Computed values

HSE06-D3(BJ)//r²SCAN+rVV10 with a ωB97M-V cluster correction gives the etch step (*Si)2(*SiF)Si• + XeF2(g) → (*Si)2(*SiF)SiF + XeF(g) (the dangling bond taking F from XeF2) on (2×1) Si(100) with one fluorine atom chemisorbed on each atom of the surface dimers (1.18 nm² cell) (remark: r2SCAN+rVV10 missed its lab check on barriers; no saddle was found; semilocal DFT tends to lower or remove radicals' barriers; the barrier from the intact adsorbed state is unknown) an overall reaction barrier, taken as the greatest climb from any state to a later one on the energy profile including desorption of 0.14 eV.
RPBE//r²SCAN+rVV10 gives the reaction O-SiHMe2* + H → O-SiMe2* + H2 (hydrogen abstraction by a radical; following O-H* + SiH2Me2 → O-SiHMe2* + H2; the grafted Si is bonded to one O of the surface) on α-cristobalite SiO$_2$(101) at a hydroxyl coverage of 4.9 nm⁻² (one OH per silanol Si) (1.63 nm² cell) (remark: not checked against measurements; no saddle was found) an overall barrier for reaction and desorption, taken as the largest uphill energy difference from any earlier to any later state of 0.00 eV.